Calculated properties

r2SCAN+rVV10 run on a shorted capacitor of tetragonal (P4mm) BaTiO3 (001) between RuO2-ended SrRuO3(001) electrodes, 21 cation planes thick, ending in BaO, cubic perovskite SrRuO3 strained to fit the film, abrupt single-domain model (remark: not checked against measurements) finished: out-of-plane strain in the film's middle (relative to the bulk at the same in-plane lattice) = -0.8 %, mean out-of-plane polar cation-anion offset in the bulk = 0.14 Å